First-principles data

| compound | case | functional | remark | result |
|---|---|---|---|---|
| H-passivated Ge(100)-2×1 with each dimer atom bonded to one H | reaction GeH4 → GeH3* + H*, A = 1.28 nm², P = 10 Pa | transition-state theory on HSE06-D3(BJ)//r2SCAN+rVV10 | r2SCAN+rVV10 missed its lab check on sticking probabilities; with estimated vibrations | log10 k_fwd (k_fwd in s⁻¹, adsorbed reactant) at 250 °C -6.0 |
| pristine TiN(100) | reaction Ru(PhEt)(Et-chd) → Ru(PhEt)* + Et-chd* (Ru(PhEt)(Et-chd) = (1-ethyl-1,4-cyclohexadiene)(ethylbenzene)ruthenium) at a full inhibitor layer of butanal (bound by butanal → C4H7O* + ½ H2; 5.6 per nm²), A = 1.78 nm², P = 10 Pa | transition-state theory on rev-vdW-DF2//r2SCAN+rVV10 | not checked against measurements; from a constrained structure, not a true saddle; its electronic state is in doubt; with estimated vibrations | log10 k_fwd (k_fwd in s⁻¹, adsorbed reactant) at 250 °C -43.0 |
| amorphous Al2O3 with 7.2 OH per nm² | reaction OH* + APTES → C9H22NO3Si* + H2O (APTES = (3-aminopropyl)triethoxysilane), 1.11 nm² cell, gas at 10 Pa | transition-state theory on optB88-vdW//r2SCAN+rVV10 | r2SCAN+rVV10 missed its lab check on sticking probabilities; a lower path may exist; crowded by its periodic images; one patch of a glass that a learned potential made; the slab has a lower form; with estimated vibrations | log10 k_fwd (k_fwd in s⁻¹, adsorbed reactant) at 250 °C -2.7 |
| methylated amorphous SiO2 (a model of SiOCH), with 2.8 Si-CH3 and 1.4 OH per nm² | reaction HexSH → C6H13S* + H* (by S-H scission, opening one of the surface's Si-O bonds; HexSH = hexanethiol), 1.45 nm² cell, gas at 10 Pa | transition-state theory on HSE06-D3(BJ)//r2SCAN+rVV10 | r2SCAN+rVV10 missed its lab check on sticking probabilities; one patch of a glass that a learned potential made; the slab may have a lower form; with estimated vibrations | log10 k_fwd (k_fwd in s⁻¹, adsorbed reactant) at 250 °C -6.3 |
| amorphous MoO3 with 4.1 OH per nm² (a model of molybdenum's native oxide) | reaction Hf(OiPr)4 → Hf(OiPr)3* + OiPr* (Hf(OiPr)4 = tetraisopropoxohafnium), 1.46 nm² cell, gas at 10 Pa | transition-state theory on rev-vdW-DF2//r2SCAN+rVV10 | this method missed its lab check on sticking probabilities; from a constrained structure, not a true saddle; includes a rearrangement of the surface; one patch of a glass that a learned potential made; with estimated vibrations | log10 k_fwd (k_fwd in s⁻¹, adsorbed reactant) at 250 °C 9.8 |
| clean (110) surface of tungsten | reaction [C2H5S]* + HfCp(NMe2)3 → NMe2* + [C2H5S]Hf(C5H5)(NMe2)2 (HfCp(NMe2)3 = (cyclopentadienyl)tris(dimethylamido)hafnium) at a full inhibitor layer of diethyl sulfide (bound by Et2S → C2H5S* + C2H5*; 2.7 per nm²), A = 1.48 nm², P = 10 Pa | transition-state theory on optB88-vdW//r2SCAN+rVV10 | not checked against measurements; from a constrained structure, not a true saddle; with estimated vibrations | log10 k_fwd (k_fwd in s⁻¹, adsorbed reactant) at 250 °C -18.1 |
| bare Mo(110) | reaction [C5H4N]* + Hf(NMe2)4 → NMe2* + [C5H4N]Hf(NMe2)3* (Hf(NMe2)4 = tetrakis(dimethylamido)hafnium) at a full inhibitor layer of pyridine (bound by pyridine → C5H4N* + ½ H2; 4.6 per nm²), less one molecule per cell,, 1.54 nm² cell, gas at 10 Pa | transition-state theory on rev-vdW-DF2//r2SCAN+rVV10 | not checked against measurements; from a constrained structure, not a true saddle; with estimated vibrations | log10 k_fwd (k_fwd in s⁻¹, adsorbed reactant) at 250 °C -4.0 |
| clean (0001) surface of ruthenium | reaction [C2H3O2]* + Ti(NMe2)4 → NMe2* + [C2H3O2]Ti(NMe2)3* (Ti(NMe2)4 = tetrakis(dimethylamido)titanium) at a full inhibitor layer of acetic acid (bound by AcOH → C2H3O2* + ½ H2; 7.6 per nm²), A = 1.57 nm², P = 10 Pa | transition-state theory on rev-vdW-DF2//r2SCAN+rVV10 | not checked against measurements; a surface atom is drawn up, over an unknown barrier; from a constrained structure, not a true saddle; its electronic state is in doubt; with estimated vibrations | log10 k_fwd (k_fwd in s⁻¹, adsorbed reactant) at 250 °C -51.7 |
| clean (111) surface of copper | reaction Ru(tmm)(CO)3 → Ru(tmm)(CO)2* + CO* (Ru(tmm)(CO)3 = tricarbonyl(trimethylenemethane)ruthenium) at a full inhibitor layer of butylamine (bound by BuNH2 → C4H10N* + ½ H2; 6.1 per nm²), A = 1.48 nm², P = 10 Pa | transition-state theory on optB88-vdW//r2SCAN+rVV10 | not checked against measurements; a surface atom is drawn up, over an unknown barrier; from a constrained structure, not a true saddle; with estimated vibrations | log10 k_fwd (k_fwd in s⁻¹, adsorbed reactant) at 250 °C -30.6 |
| a-TiO2 (4.1 OH/nm²) | reaction O-[C5H13O2Si]* + MoCl5 → O-MoCl4* + [C5H13O2Si]Cl at a full inhibitor layer of trimethoxy(propyl)silane (bound by Si(nPr)(OMe)3 + H* → SiC5H13O2* + CH4O; 2.0 per nm²), A = 1.46 nm², P = 10 Pa | transition-state theory on rev-vdW-DF2//r2SCAN+rVV10 | not checked against measurements; an unconfirmed saddle; one patch of a glass that a learned potential made; with estimated vibrations | log10 k_fwd (k_fwd in s⁻¹, adsorbed reactant) at 400 °C -0.1 |
| a-Ta2O5 (4.7 OH/nm²) | reaction O-H* + MoCl5 → O-MoCl4* + HCl at a full inhibitor layer of butylphosphonic acid (bound by BuPO3H2 + OH* → PC4H10O3* + H2O; 4.7 per nm²), less one molecule per cell,, A = 1.27 nm², P = 10 Pa | transition-state theory on optB88-vdW//r2SCAN+rVV10 | not checked against measurements; from a constrained structure, not a true saddle; one patch of a glass that a learned potential made; the reference layer relaxed to a lower form; the slab has a lower form; with estimated vibrations | log10 k_fwd (k_fwd in s⁻¹, adsorbed reactant) at 400 °C -5.6 |
| a-HfO2 (6.7 OH/nm²) | reaction [C2H5S]* + Hf(NMe2)4 → NMe2* + [C2H5S]Hf(NMe2)3 (Hf(NMe2)4 = tetrakis(dimethylamido)hafnium) at a full inhibitor layer of ethanethiol (bound by EtSH + OH* → C2H5S* + H2O; 3.3 per nm²), less one molecule per cell,, A = 1.19 nm², P = 10 Pa | transition-state theory on optB88-vdW//r2SCAN+rVV10 | not checked against measurements; an unconfirmed saddle; one patch of a glass that a learned potential made; with estimated vibrations | log10 k_fwd (k_fwd in s⁻¹, adsorbed reactant) at 250 °C -0.3 |
| non-crystalline Si3N4 with 4.3 surface NH2 and 4.3 surface NH per square nanometer | reaction N-H* + Hf(NMe2)4 → N-Hf(NMe2)3* + HNMe2 (Hf(NMe2)4 = tetrakis(dimethylamido)hafnium) at a full inhibitor layer of pivalic acid (bound by tBuCOOH + NH2* → C5H9O2* + NH3; 3.4 per nm²), A = 1.16 nm², P = 10 Pa | transition-state theory on rev-vdW-DF2//r2SCAN+rVV10 | not checked against measurements; from a constrained structure, not a true saddle; its edge-sharing tetrahedra may be unusually reactive; one patch of a glass that a learned potential made; the slab has a lower form; with estimated vibrations | log10 k_fwd (k_fwd in s⁻¹, adsorbed reactant) at 250 °C -84.5 |
| amorphous WO3, OH coverage 4.1 nm⁻² (native WOx model) | reaction O-H* + RuO4 → O* and (RuO4·H)*, A = 1.46 nm², P = 10 Pa | transition-state theory on rev-vdW-DF2//r2SCAN+rVV10 | this method missed its lab check on sticking probabilities; one patch of a glass that a learned potential made; with estimated vibrations | log10 k_fwd (k_fwd in s⁻¹, adsorbed reactant) at 250 °C 0.2 |
| amorphous Si2N2O with 1.7 NH2, 3.4 OH and 3.4 NH per nm² | reaction O-H* + Ru(tmm)(CO)3 → O-Ru(CO)3(tmm·H)* (Ru(tmm)(CO)3 = tricarbonyl(trimethylenemethane)ruthenium) at a full inhibitor layer of (dimethylamino)trimethylsilane (bound by SiMe3(NMe2) + H* → SiC3H9* + C2H7N; 2.5 per nm²), less one molecule per cell,, 1.18 nm² cell, gas at 10 Pa | transition-state theory on HSE06-D3(BJ)//r2SCAN+rVV10 | not checked against measurements; its edge-sharing tetrahedra may be unusually reactive; one patch of a glass that a learned potential made; the slab has a lower form; with estimated vibrations | log10 k_fwd (k_fwd in s⁻¹, adsorbed reactant) at 250 °C -9.5 |
| OH-terminated wz-CoO(0001), 5.7 bridge-bonded OH per nm², a model for cobalt's native oxide | reaction O-H* + Ru(EtCp)2 → O-Ru(EtCp)* + EtCpH (Ru(EtCp)2 = bis(ethylcyclopentadienyl)ruthenium) at a full inhibitor layer of acetylacetone (enol) (bound by Hacac + OH* → C5H7O2* + H2O; 2.8 per nm²), less one molecule per cell,, A = 1.40 nm², P = 10 Pa | transition-state theory on HSE06-D3(BJ)//r2SCAN+rVV10 | not checked against measurements; an unconfirmed saddle; other bonds change too; with estimated vibrations | log10 k_fwd (k_fwd in s⁻¹, adsorbed reactant) at 250 °C -18.3 |